Formula, Space group, Functional, Remark, Net moment [μB per atom]
TlPr2MnTe5, Pmmn, DFT-r2SCAN, 4f moments left out, 0.00
ScIn3O6, P6/mmm, DFT-r2SCAN, -, 0.00
Sc3CuO5, P6_3/mmc, DFT-r2SCAN, -, 0.00
Be(SCN)2, C2, r2SCAN+rVV10, -, 0.00
NiTl2GeO5, P2_1/m, r2SCAN+U, -, 0.00
Mn2Ti4N, Fd-3m, DFT-r2SCAN, -, 0.38
CuAuCrO5, P21/m, r2SCAN+U, -, 0.00
CoIr2S5, P21/m, r2SCAN+rVV10, -, 0.00